Computed values

crystal, system, method, remark, result
reaction SiI* → I* + Si* on Si-terminated MnP-type RhSi(011) (axes b < a < c), -, optB88-vdW//rev-vdW-DF2, not checked against measurements, ΔE_rxn (species adsorbed separately) -0.34 eV
a-Ta2O5 with an OH site density of 4.7 sites/nm², "reaction O-H* + HfCp(OMe)3 → O-Hf(OMe)3* + CpH (HfCp(OMe)3 = (cyclopentadienyl)trimethoxohafnium), 1.27 nm² cell", HSE06-D3(BJ)//r2SCAN+rVV10, not checked against measurements; one patch of a glass that a learned potential made; the slab has a lower form, "E(adsorbed products) − E(separated reactants) -1.63 eV; ΔE, separated reactants → separated products -1.26 eV; product desorption energy 0.37 eV"
glassy ZrSiO4, "reaction Si-O + H2O → Si-OH + H-O of one molecule with one Si-O bond, at one 1.64 Å bond picked for a low transition state, with the attacked Si bonded to 4 O, and the leaving O to 1 Si and 2 Zr at angles of 100° and 137° to the bond", r2SCAN on r2SCAN+rVV10 geometries, the same calculation in r2SCAN+rVV10 missed its lab check on reaction energies; a learned potential made the glass; other bonds change too; the search is unsure in glasses with a metal; the attacked bond doesn't fully break, "reaction energy ΔE referenced to the isolated molecule and the bare glass, negative if favorable -0.31 eV"
(101) surface of α-cristobalite SiO2 with an areal chlorine density of 4.9 nm⁻², "reaction Cl* + SiMe3(NMe2) → NMe2* + SiMe3Cl (SiMe3(NMe2) = (dimethylamino)trimethylsilane), 1.63 nm² cell", r2SCAN+rVV10, not checked against measurements, "E(adsorbed products) − E(separated reactants) -0.62 eV; ΔE, separated reactants → separated products -0.37 eV; ΔE_rxn (separated reactants → separated products, surface annealed) -0.49 eV; product desorption energy 0.24 eV"
"otherwise clean Si(001)-2×1, with its top layer of Ge", "reaction CH(CH3)2* → H* + C3H6(g) (β-hydride elimination; the group's β H atom goes to a surface Ge atom that is two bonds from its site) at the two atoms of one dimer (Ge-CH(CH3)2 and Ge-H), 2.36 nm² cell", rev-vdW-DF2//r2SCAN+rVV10, "not checked against measurements; a state with two lone dangling bonds may have a lower, spin-polarized form", "energy of the separated products relative to the initial state 1.97 eV; reaction energy (to the adsorbed products, before desorption) 1.03 eV; desorption energy E_des of the gaseous product 0.94 eV"
AlN(0001) with 3/4 ML NH2 and 1/4 ML NH3 on the top-layer Al atoms, "reaction N-H* + SiMe2(NMe2)2 → N-SiMe2(NMe2)* + HNMe2 (SiMe2(NMe2)2 = bis(dimethylamino)dimethylsilane), 1.00 nm² cell", optB88-vdW//r2SCAN+rVV10, not checked against measurements; includes a surface proton's move; the polar slab has an unscreened field, "E(adsorbed products) − E(separated reactants) 0.17 eV; ΔE, separated reactants → separated products 0.78 eV; product desorption energy 0.61 eV"
CCH2CH2CO* → CCHCH2CO* + H* on Ru(0001), -, optB88-vdW//rev-vdW-DF2, not checked against measurements, ΔE_rxn (species adsorbed separately) 0.06 eV
the reaction MoH2(Cp)* → MoH2* + (Cp)* on Si-terminated hexagonal MoSi2(10-11), -, r2SCAN+rVV10//rev-vdW-DF2, this method puts whole depositions too far uphill; the surface itself rearranges; an adsorbed atom has sunk below the surface, ΔE_rxn (species adsorbed separately) 2.18 eV